Computed values

| formula | symmetry | functional | remark | E_form [eV atom⁻¹] |
|---|---|---|---|---|
| AsCoW | P4/nmm, No. 129 | r2SCAN meta-GGA | doubtful: it includes the strain energy of another functional's geometry | 0.20 |